According to r2SCAN + SOC, LaMnN3 (#12) has a μ_orb of La (spins ∥ [0.43 0 1]) of 0.003 μ_B and a m_orb(La) for M ∥ b of -0.002 μ_B. At the r2SCAN + SOC level, V2IrGe (P21/m) shows a μ_orb of Ir (spins ∥ [1 0 −0.57]) of 0.007 μ_B and a μ_orb of Ir (spins ∥ [0.81 0 1]) of 0.009 μ_B. According to r2SCAN + SOC, FePdPt14 (Amm2) has an orbital moment per Fe atom (M ∥ c) of 0.070 μ_B, an orbital moment per Pd atom (M ∥ c) of -0.006 μ_B, a m_orb(Fe) for M ∥ b of 0.069 μ_B and a m_orb(Pd) for M ∥ b of -0.020 μ_B. According to r2SCAN + SOC, FeGa(BO3)2 (R-3) has a μ_orb of Fe (spins ∥ [−0.02 1 0.01]) of 0.015 μ_B and a μ_orb of Fe (spins ∥ [1 0.49 0.18]) of 0.015 μ_B. According to r2SCAN + SOC, Ti6Fe5Rh (Cmmm) has a m_orb(Rh) for M ∥ b of 0.012 μ_B and a Rh orbital moment for magnetization along the a axis of 0.012 μ_B. At the r2SCAN + SOC level, Ca2CoGa3 (#194) shows an orbital moment per Ga atom (M ∥ c) of 0.000 μ_B and an orbital magnetic moment of gallium with spins along [120] of -0.002 μ_B. At the r2SCAN + SOC level, EuReH9 (#194) shows an orbital moment per Eu atom (M ∥ c) of -0.008 μ_B and a Eu orbital moment for magnetization along the a axis of -0.022 μ_B. At the r2SCAN + SOC level, Sc2AlCrS6 (#146) shows an orbital moment per Cr atom (M ∥ c) of -0.018 μ_B and a Cr orbital moment for magnetization along the a axis of -0.017 μ_B. At the r2SCAN + SOC level, Ti5Fe4Ni (#123) shows an orbital moment per Ni atom (M ∥ c) of 0.016 μ_B. At the r2SCAN + SOC level, Cs4Mn2PdF12 (#141) shows an orbital moment per Mn atom (M ∥ c) of -0.004 μ_B. According to r2SCAN + SOC, Co5Pt (Cm) has an orbital magnetic moment of platinum with spins along [2 0 −1] of 0.085 μ_B and a μ_orb of Pt (spins ∥ [0.35 0 1]) of 0.088 μ_B. At the r2SCAN + SOC level, La2FeAuN (P4/mmm) shows an orbital moment per Au atom (M ∥ c) of -0.003 μ_B, a m_orb(Fe) for M ∥ b of 0.039 μ_B and a m_orb(Au) for M ∥ b of -0.002 μ_B. At the r2SCAN + SOC level, NiPdPtGa (#216) shows an orbital magnetic moment of nickel with spins along [1 −1 1] of 0.046 μ_B and an orbital magnetic moment of nickel with spins along [110] of 0.042 μ_B. At the r2SCAN + SOC level, FeZn5 (#8) shows a m_orb(Fe) for M ∥ b of 0.069 μ_B and a μ_orb of Fe (spins ∥ [−0.23 0 1]) of 0.057 μ_B. According to r2SCAN + SOC, MoCrRhIr (#47) has an orbital moment per Ir atom (M ∥ c) of 0.003 μ_B. According to r2SCAN + SOC, InGeIrO6 (#163) has an orbital moment per O atom (M ∥ c) of 0.011 μ_B and an orbital magnetic moment of oxygen with spins along [1 −1 0] of 0.014 μ_B.